- surface reaction BHCl₂_ads → BHCl_ads + Cl_ads on single-crystal Rh(111): rev-vdW-DF2 (remark: further bonds break past the saddle) Cl-B bond length in the transition state (breaking bond) 2.20 angstrom, imaginary frequency of the transition state (magnitude, rigid slab) 169 1/cm, net Bader charge of the adsorbate at the transition state -0.26 e, zero-point energy correction to the forward activation energy -0.02 eV
- the reaction BHCl2* → BHCl* + Cl* on Co(0001): rev-vdW-DF2 Cl-B bond length in the transition state (breaking bond) 2.10 angstrom, imaginary frequency of the transition state (magnitude, rigid slab) 133 1/cm, net Bader charge of the adsorbate at the transition state -0.58 e, zero-point energy correction to the forward activation energy -0.02 eV
- the reaction BCl2* → BCl* + Cl* on Ru(0001): rev-vdW-DF2 Cl-B bond length in the transition state (breaking bond) 2.02 angstrom, imaginary frequency of the transition state (magnitude, rigid slab) 56 1/cm, net Bader charge of the adsorbate at the transition state -0.36 e, zero-point energy correction to the forward activation energy -0.01 eV